Simulation summary

We ran r2SCAN with a full core hole on an O atom (neighbours In at 2.11 Å (which has 5 O), In at 2.14 Å (6 O), In at 2.17 Å (5 O), In at 2.23 Å (5 O)) in low-density non-crystalline InGaZnO4 (mass density 4.75 g/cm³) (defect-free quenched model 3 in its rearranged, lower-energy state, convolved with a 1 eV broadening function, energy axis calibrated on the observed ZnO peak) (remark: not checked against measurements; a learned potential made the glass) and found that its cross section at the 1st of 2 maxima in the O K-edge NEXAFS spectrum is 0.91 Mb and its O K-edge absorption cross section at the 2nd of 2 peaks is 0.88 Mb.